DFT results

DFT-r2SCAN predicts that KPbInF6 in Imma has a d_NN(In–F) of 2.05 Å, a d_NN(Pb–F) of 2.40 Å and a d_NN(K–F) of 2.92 Å.
DFT-r2SCAN predicts that Hf5Ga6 in Cmmm has a smallest gallium–gallium separation d_min of 2.32 Å and a d_NN(Hf–Ga) of 2.75 Å.
DFT-r2SCAN predicts that Mg3PtAg2 in P-3m1 has a d_NN(Mg–Ag) of 2.73 Å and a d_NN(Mg–Pt) of 2.75 Å.
DFT-r2SCAN gives NaCuSe3 in C2/c a d_NN(Cu–Se) of 2.42 Å and a d_NN(Na–Cu) of 3.01 Å.
r²SCAN+U+rVV10 predicts that RbAg2CrCl8 in P-1 has a d_NN(Cr–Cl) of 2.35 Å, a d_NN(Ag–Cl) of 2.45 Å and a d_NN(Rb–Cl) of 3.34 Å.
DFT-r2SCAN gives YCrOTe2 in C2/m a d_NN(Cr–O) of 2.07 Å, a d_NN(Y–O) of 2.26 Å and a d_NN(Cr–Te) of 2.68 Å.
r²SCAN+rVV10 predicts that Ca2InGaSe5 in Cmc21 has a d_NN(Ga–Se) of 2.35 Å, a d_NN(In–Se) of 2.62 Å and a d_NN(Ca–Se) of 2.96 Å.
DFT-r2SCAN gives ordered MoAs0.5P1.5 in Cm a smallest phosphorus–phosphorus separation d_min of 2.19 Å, a d_NN(As–P) of 2.26 Å and a d_NN(Mo–P) of 2.46 Å.